DFT results

Q: What does PBEsol ΔSCF on r²SCAN+rVV10 geometries give for an O atom (in a molecule with no bond to the surface; bonded to C and Hf) of intact adsorbed Hf(MeCp)2Me(OMe) on CH3-functionalized a-SiO2 with 4.1 Si-CH3 sites per nm² (adsorbed at an areal density of 0.69/nm²) (remark: its lab check passed, but had no case like this; one small patch, and a learned potential made the glass)?
A: The XPS chemical shift of O 1s from the substrate component is -1.68 eV.